ordered SnSe1.75S0.25 in R3m
functional: rVV10
atomic volume: 27.1 Å^3/atom

ordered Hg0.5Zn0.5Te in I-42d, 4.5 GPa
functional: HSE06
volumetric change: -8.058 %